DFT results

1. F diffusion along the bcc-W Σ13 (510)[001] symmetrical tilt grain boundary: RPBE (remark: the same calculation in r2SCAN missed its lab check) energy change on segregation from the lowest-energy site in bulk W (negative if energetically favourable) -3.36 eV